Calculated properties

formula, method, remark, minimum energy thermochemically required for the reaction at 0 K [eV]
gas-phase dissociative ionization e⁻ + Si(iBu)F2 → Si(iBu)F + F⁺ + 2 e⁻, CCSD(T)//ωB97X-D3(BJ), not checked against measurements, 22.48
gas-phase ion-pair formation e⁻ + ZrMe(OMe) → Zr(OMe)⁺ + CH3⁻ + e⁻, r2SCAN-D4//ωB97X-D3(BJ), not checked against measurements; a ground state's spin is unsure, 8.75